At the PET-OMat-S (machine-learned potential) level, cubic HfLiPbRh in F-43m, cubic shows a lowest zone-centre optic mode frequency (negative when imaginary) of 124.5 cm^-1. At the PET-OMat-S+D3(BJ) (machine-learned potential) level, monoclinic C10H2Cl2O2S2 in P21/c, monoclinic (pressurized to 2 GPa) shows a lowest zone-centre optic mode frequency (negative when imaginary) of 27.57 cm^-1. At the PET-OMat-S (machine-learned potential) level, Cr2Fe in Fmmm shows a lowest zone-centre optic mode frequency (negative when imaginary) of 138.5 cm^-1. According to MACE-MPA-0 (machine-learned potential), tetragonal Al2Co2HfIr2Mn in P-4m2, tetragonal has a lowest zone-centre optic mode frequency (negative when imaginary) of 95.08 cm^-1. At the PET-OMAD-S (machine-learned potential) level, SrBa3Au4 in P3m1 shows a lowest zone-centre optic mode frequency (negative when imaginary) of 13.50 cm^-1. At the rev-vdW-DF2 level, HfZrSeS5 in Pm shows a lowest zone-centre optic mode frequency (negative when imaginary) of 67.05 cm^-1. At the SevenNet-l3i5 (machine-learned potential) level, BiGa2AlN4 in I-4 shows a lowest zone-centre optic mode frequency (negative when imaginary) of 124.9 cm^-1. According to HSE06, tetragonal Ag2MgSn in P4/mmm, tetragonal has a lowest zone-centre optic mode frequency (negative when imaginary) of 72.11 cm^-1. According to PET-OMAD-S (machine-learned potential), monoclinic ordered Ga2.5Al0.5NAs2 in Cm, monoclinic has a lowest zone-centre optic mode frequency (negative when imaginary) of 59.67 cm^-1. According to MACE-MPA-0 (machine-learned potential), orthorhombic MoTa11 in Cmmm, orthorhombic has a lowest zone-centre optic mode frequency (negative when imaginary) of 74.80 cm^-1. At the PBEsol level, cubic cesium tetrathioarsenate in I-43m, cubic shows a lowest zone-centre optic mode frequency (negative when imaginary) of 34.87 cm^-1, a one-third of the trace of the high-frequency dielectric tensor of 3.773, a n∞ (orientational average) of 1.942 and an extraordinary minus ordinary refractive index of 0.000. According to PET-OMat-S (machine-learned potential), rhombohedral Ag2F3LiMoO3 in R3, rhombohedral has a lowest zone-centre optic mode frequency (negative when imaginary) of 66.25 cm^-1. According to PET-OMat-S (machine-learned potential), tetragonal MnPt2Zr in P4/mmm, tetragonal has a lowest zone-centre optic mode frequency (negative when imaginary) of 90.37 cm^-1. At the PET-OMat-S (machine-learned potential) level, trigonal BiGeNaTe3 in P3m1, trigonal shows a lowest zone-centre optic mode frequency (negative when imaginary) of 39.59 cm^-1. At the PET-OMat-S (machine-learned potential) level, tetragonal AgCaFeSi2 in I-4m2, tetragonal (remark: not the ground state) shows a lowest zone-centre optic mode frequency (negative when imaginary) of 131.3 cm^-1. According to MACE-MPA-0 (machine-learned potential), ZnB2GeO6 in R-3 has a lowest zone-centre optic mode frequency (negative when imaginary) of 157.1 cm^-1. At the MACE-MPA-0 (machine-learned potential) level, tetragonal CuNi6Ru in P4/mmm, tetragonal shows a lowest zone-centre optic mode frequency (negative when imaginary) of 131.5 cm^-1. At the MACE-MPA-0 (machine-learned potential) level, tetragonal GaO2SSb in P4mm, tetragonal shows a lowest zone-centre optic mode frequency (negative when imaginary) of -47.97 cm^-1. According to MACE-MPA-0 (machine-learned potential), rhombohedral AgGdS2 in R-3m, rhombohedral has a lowest zone-centre optic mode frequency (negative when imaginary) of 27.23 cm^-1. At the MACE-MPA-0 (machine-learned potential) level, TaTi7N4 in P3m1 shows a lowest zone-centre optic mode frequency (negative when imaginary) of 35.66 cm^-1. At the r²SCAN level, NiAl3 in Pmmm shows a lowest zone-centre optic mode frequency (negative when imaginary) of 153.2 cm^-1. At the vdW-DF2 level, CSe2 in Pa-3 (at 3 GPa) shows a lowest zone-centre optic mode frequency (negative when imaginary) of 33.91 cm^-1. At the MACE-MPA-0 (machine-learned potential) level, orthorhombic CrHf2Si6 in C222, orthorhombic shows a lowest zone-centre optic mode frequency (negative when imaginary) of 101.6 cm^-1. At the SevenNet-0 (machine-learned potential) level, tetragonal Ca2GaN2Tl in P4mm, tetragonal shows a lowest zone-centre optic mode frequency (negative when imaginary) of 60.43 cm^-1.